Calculated properties

According to r²SCAN, CoNiPtSi6 (space group Imm2) (remark: doubtful: it includes the strain energy of another functional's geometry) has an energy of mixing from CoNi2Si6 and CoPt2Si6 in the Immm structure of 13.53 meV/atom.